DFT results

Au2BiCu2Sn (I4mm, tetragonal), point defect Zn(Au) (next to 1 Au, 4 Bi, 4 Cu and 1 Sn), 1 in 10 | r²SCAN | mean density of states in a window of roughly ±0.4 eV centred on EF 0.337 states/eV per atom
AlCo3Cu3 (Cm, monoclinic) | r²SCAN | mean density of states in a window of roughly ±0.4 eV centred on EF 0.552 states/eV per atom | electron spin polarization in an energy window around EF -49.43 % | highest spin magnetic moment among all atomic sites 1.996 μ_B
CGe4Sn3 (P3m1, trigonal) | HSE12s | mean density of states in a window of roughly ±0.4 eV centred on EF 0.100 states/eV per atom
Ca2Cu2Mg (P-3m1, trigonal), point defect H(i)^×, 30-atom cell | HSE06 | mean density of states in a window of roughly ±0.4 eV centred on EF 0.536 states/eV per atom
PtSeTe (C2/m, monoclinic), point defect Sb(Se) (site 2 of 2), 1 in 12 | HSE06+D3(BJ) | mean density of states in a window of roughly ±0.4 eV centred on EF 0.221 states/eV per atom
AgRh2Y5 (Fmmm, orthorhombic) | LDA | mean density of states in a window of roughly ±0.4 eV centred on EF 0.933 states/eV per atom
Ba2GeIrPt (P4/nmm, tetragonal) | PBEsol | mean density of states in a window of roughly ±0.4 eV centred on EF 0.401 states/eV per atom
Ir5Nb2Ta2 (Immm, orthorhombic) | PBEsol | mean density of states in a window of roughly ±0.4 eV centred on EF 0.643 states/eV per atom | energy of mixing ΔE_mix (reference states: Ta4Ir5 and Nb4Ir5, both in space group I4/mmm) -0.671 meV per atom